Computed values

clean Cu(100), ordered monolayer of the phosphonic acid C18H39O3P (R-PO(OH)2 → RPO3* + H2, R = octadecyl)
functional: rev-vdW-DF2
remark: this kind of calculation missed its lab check
packing density with the lowest energy per molecule (out of 3.94, 4.51 and 5.26): 3.94 molecules/nm²

clean Ru(0001), ordered monolayer of the thiol C4H10S (R-SH → RS* + ½ H2, R = butyl)
functional: optB88-vdW on rev-vdW-DF2 geometries
remark: this kind of calculation missed its lab check
packing density with the lowest energy per molecule (out of 3.97, 4.54 and 5.29): 3.97 molecules/nm²

bare monoclinic HfO2(001), ordered monolayer of the thiol C11H24S (R-SH → RS* + H*, R = undecyl, H* on a surface anion)
functional: optB88-vdW on rev-vdW-DF2 geometries
remark: this kind of calculation missed its lab check; at one density or more, includes a rearrangement of the surface
packing density with the lowest energy per molecule (out of 2.53 and 3.79): 3.79 molecules/nm²

clean Cu<sub>2</sub>O(111) surface, ordered monolayer of the thiol C11H22S (R-SH → RS* + H*, R = undec-10-enyl, H* on a surface anion)
functional: BEEF-vdW on rev-vdW-DF2 geometries
remark: this kind of calculation missed its lab check; a non-stoichiometric surface may be more stable; at one density or more, the molecules pull a cation off the surface, and may etch it; at one density or more, includes a rearrangement of the surface
packing density with the lowest energy per molecule (out of 3.23 and 4.84): 3.23 molecules/nm²

clean Mo(110), ordered monolayer of the phosphonic acid C6H6F9O3P (R-PO(OH)2 → RPO3H* + ½ H2, R = 1H,1H,2H,2H-perfluorohexyl)
functional: optB88-vdW on rev-vdW-DF2 geometries
remark: this kind of calculation missed its lab check
packing density with the lowest energy per molecule (out of 2.38, 2.86 and 3.58): 3.58 molecules/nm²

hydroxyl-covered (0001) plane of α-phase Al<sub>2</sub>O<sub>3</sub> with 15.3 × 10¹⁴ bridging OH groups per cm², ordered monolayer of the aminosilane C10H17NSi (O-H* + R-SiMe2(NMe2) → O-SiMe2R* + HNMe2, R = phenyl)
functional: r2SCAN+rVV10 on rev-vdW-DF2 geometries
remark: this kind of calculation missed its lab check; at one density or more, includes a rearrangement of the surface
packing density with the lowest energy per molecule (out of 2.04, 2.56 and 3.41): 2.04 molecules/nm²

clean W(110), ordered monolayer of the amine C8H19N (R-NH2 → RNH2*, R = octyl)
functional: r2SCAN+rVV10 on rev-vdW-DF2 geometries
remark: this kind of calculation missed its lab check
packing density with the lowest energy per molecule (out of 3.54, 4.04 and 4.72): 3.54 molecules/nm²